cadmium(II) selenide (space group P3_221), temperature: 600, bands: hse06, doping: 21; Boltzmann transport with scattering in proportion to the density of states (r2SCAN's bands fitted to HSE06's, with spin-orbit coupling); S (p-type, 10²¹ cm⁻³, 600 K, 1/τ ∝ DOS): 15 uV/K